* InB3As4 (#215): r2SCAN+D4 average volume per atom 17 Å^3/atom
* Pb2ZrNbO6 (P4/mmm), +3% uniaxial strain along [001]: PET-OMAD-S (machine-learned potential) average volume per atom 14 Å^3/atom
* Pt3PdGeSi3 (#6), uniaxially strained by -1% along [010]: DFT-PBEsol average volume per atom 15 Å^3/atom
* NaCo5O3F5 (Cm), +3% uniaxial strain along [010]: DFT-PBE (remark: not the ground state) average volume per atom 12 Å^3/atom